Calculated properties

At the detailed balance with unit sticking on optB88-vdW//rev-vdW-DF2 level, CH2CCH2/Cu(111) (remark: the same calculation in rev-vdW-DF2 missed its lab check on binding energies) shows a common logarithm of the desorption rate coefficient k_des in s⁻¹ at 200 °C of 11.3, a common logarithm of the desorption rate coefficient k_des in s⁻¹ at 300 °C of 12.2 and a common logarithm of the desorption rate coefficient k_des in s⁻¹ at 400 °C of 12.9. At the transition-state theory on rev-vdW-DF2//r²SCAN+rVV10 level, the reaction Mo(CO)6 → MoC6O6(NH2)* (in which the surface's Si-N bond parts, with what it took from the surface in brackets) at a full inhibitor layer of acetic acid (bound by AcOH + NH2* → C2H3O2* + NH3; 4.3 per nm²), less one molecule per cell, on amorphous Si3N4 with 4.3 NH2 and 4.3 NH per 100 Å² of surface (lateral cell area 1.16 nm², under 10 Pa of gas) (remark: not checked against measurements; its edge-sharing tetrahedra may be unusually reactive; one patch of a glass that a learned potential made; the slab has a lower form; with estimated vibrations) shows a log10 of the net rate per site in s⁻¹ at 150 °C, ignoring competing reactions of -14.1, a log10 of the net rate per site in s⁻¹ at 250 °C, ignoring competing reactions of -11.5 and a log10 of the net rate per site in s⁻¹ at 350 °C, ignoring competing reactions of -10.1. At the LAK on r²SCAN geometries level, P-doped 3C-SiC (F-43m, 7.6×10²⁰ cm⁻³, 1.56% of C sites substituted) (periodic dopants in the neutral charge state, lattice vectors of the r2SCAN-relaxed undoped host, spin-orbit effects omitted) (remark: not checked against measurements) shows a band velocity at the Fermi surface normalized to the undoped band's (corrected for the dopant array's band folding) of 1, a band-unfolding weight on the Fermi surface of 93 %, a P-projected weight of the band at E_F of 2.0 % and a contribution of the replaced host atom to the band at the Fermi surface before doping of 0.4 %. At the LAK on r²SCAN geometries level, a Ga atom (bonded to 4 O; 2.62 Å from the defect) at interstitial H (charge -1; as a hydroxyl; nearest metals Zn at 2.4 Å, Ga at 2.6 Å, In at 2.6 Å, In at 2.9 Å and Zn at 3.2 Å) in amorphous InGaZnO4 (a-InGaZnO4) (remark: such values missed their lab check; a learned potential made the glass; it may ionize in a larger cell; metals trap two of the electrons, and in HSE06 such forms are almost never as stable as charge +1; includes a lasting rearrangement of the glass) shows a ⁷¹Ga C_Q of -16.1 MHz. At the r²SCAN level, FE-phase HfO2 (Pca21) with [Y] = 12.5% of cation sites, compensating [V_O] = 3.12% of O sites and the dopants filling consecutive cation c-planes one by one (zero stress, Hf28Y4O62 supercell, single domain, axis 1 ∥ long axis, axis 3 ∥ P (fluorite reference)) (remark: not checked against measurements; a more distorted form of the stress-free polar phase is lower) shows an elastic stiffness coefficient c44 (Voigt notation) of 84 GPa, an elastic stiffness coefficient c55 (Voigt notation) of 78 GPa and an elastic stiffness coefficient c66 (Voigt notation) of 108 GPa. According to r²SCAN with HSE06 band edges, Cr in an interstitial position in HZO (Cmmm) (remark: a lower state may be missing; a further charge may be stable) has a minimum stable charge q_min of 0.00 e. According to RPBE, bcc-W(110)/O/bcc-W(110) with an interfacial O areal density of 7 nm⁻² (bottom-to-top order, close-packed directions parallel) (remark: the same calculation in r2SCAN missed its lab check; an idealized interface) has a work of separation at the weakest cut of 2.94 J/m^2. According to PBEsol on HSE06 geometries, the model's 36 Ga atoms bonded to four As in the Al0.25Ga0.75As in a stack of pseudomorphic Al0.25Ga0.75As on GaAs(001) (remark: atoms' shifts narrowly missed their lab check; one small model of the interface; the alloy is an ordered stand-in; includes this model's interface dipole) has an avg. initial-state Ga 2p CLS vs. mean BE in the GaAs interior of 0.02 eV, a lowest initial-state contribution to the gallium 2p chemical shift from the mean peak position inside the GaAs of 0.01 eV and a maximum initial-state Ga 2p binding energy shift relative to the average line inside the GaAs of 0.02 eV. At the r²SCAN level, Sc at the (11-21)[1-100] symmetric tilt grain boundary in hcp Ru (1.19 solute atoms per nm²) (remark: this method missed its lab check) shows a solute segregation energy from its most stable site in bulk Ru to the most favourable segregation site (negative for exothermic segregation) of -0.58 eV. At the ωB97X-D3(BJ) level, the gas-phase reaction Si(CH3)3(N(CH3)2) + Si(NH2)(OSiH3)3 → Si(CH3)3(NHSi(OSiH3)3) + HN(CH3)2 (second reactant: a molecular model of an amino group on oxide; surface modeled: silicon oxynitride) shows a length of the reacting Si–N bond in the first reactant of 1.74 angstrom, a Mayer bond order in reactant 1 of the Si–N bond involved in the reaction of 1.07, a Hirshfeld stockholder charge of the first reactant's silicon atom of 0.41 e, a length of the reacting H–N bond in the second reactant of 1.01 angstrom and a Mayer bond order of the reacting H-N bond in the second reactant of 0.93. According to B2GP-PLYP-D3(BJ)//ωB97X-D3(BJ), the gas-phase bond fission of CCl2I2 yielding CCl2I + I (remark: not checked against measurements) has a D_0 of 1.63 eV. At the scalar-relativistic r²SCAN level, a neutral Ca atom interacting with a neutral Tc atom in vacuum (energies in the center-of-mass system, collision at zero impact parameter, lowest state found) (remark: not checked against measurements; r2SCAN's free Tc atom has a configuration that isn't the lowest in CCSD(T)) shows a distance of closest approach at 1 eV of 1.819 angstrom, a distance of closest approach at 3 eV of 1.687 angstrom, a distance of closest approach at 10 eV of 1.492 angstrom, a distance of closest approach at 30 eV of 1.284 angstrom, a distance of closest approach at 100 eV of 1.026 angstrom and a distance of closest approach at 300 eV of 0.804 angstrom. At the DFT-LDA level, layered hexagonal (held flat) GaN with Y on 33.3% of the cation sites (clamped to the wurtzite phase's (0001) plane at +3% biaxial strain, one quasi-random Ga32Y16N48 cell) (remark: not checked against measurements) shows a total energy relative to the wurtzite-structure film of 207.9 meV per formula unit. At the PBEsol ΔSCF on r²SCAN+rVV10 geometries level, an N atom (in NH2; bonded to 2 H, and to O of the surface; accepting an H bond from O) of reacted NH (turned into NH2 (with H from the slab, on O)) on amorphous Al2O3 surface with OH at an areal density of 7.2 nm⁻² (at a coverage of 0.90/nm²) (remark: not checked against measurements; one small patch, and a learned potential made the glass; the surface is metastable, as it has a lower form; other products may be lower) shows a N 1s BE shift from N with 3 bonded H neighbors in NH3 vapor of 0.47 eV. At the HSE level, V_O near the HfO2/Si(001) interface (3.2 Å into the amorphous HfO2 from interface 2, the lower (001) face of Si against HfO2, at a site bonded to 3 Hf, Fermi level at the VBM of Si, against O2 molecules) (remark: one site in one model; not checked against measurements) shows an E_f (q = +1) of 5.59 eV and an E_f (q = 0) of 6.65 eV. At the HSE06 at r²SCAN's lattice level, a B substitutional paired with a Pt substitutional in diamond cubic silicon (charge 0, Cs but nearly C3v symmetry, local vibrational mode: the 2nd highest of 2) shows a harmonic frequency calculated in the 64-atom host supercell with one k-point of 569 cm^-1.